Simulation summary

r²SCAN+rVV10 gives a slab model of the orthorhombic Pca21 ZrO₂ (100) surface (free-standing, 6 cation layers) (polarization along c, 1×2 supercell of 51 Å², unpassivated, 1 Ba on Zr sites plus 1 V_O, dopants in the central layers) (remark: not checked against measurements) an effective coordination number averaged over Ba sites of 7.0, an average length of the bonds formed by barium of 2.610 angstrom, an average q_Bader(Ba) of 1.53 e, a minimum Ba–oxygen vacancy separation of 1.63 angstrom and a bond-vector change averaged over bonds far from the dopants of 0.07 angstrom.
r²SCAN+rVV10 gives a free-standing (110) film of 6 cation layers cut from rutile (P42/mnm) TiO2 (2×1 cell, bare, doped with 1 Ba for Ti and 1 O vacancy per 38 Å² cell, dopants in the outermost cation layer) (remark: not checked against measurements) an effective coordination number averaged over Ba sites of 7.0, an average length of the bonds formed by barium of 2.634 angstrom, an average q_Bader(Ba) of 1.60 e, a minimum Ba–oxygen vacancy separation of 1.38 angstrom and a bond-vector change averaged over bonds far from the dopants of 0.02 angstrom.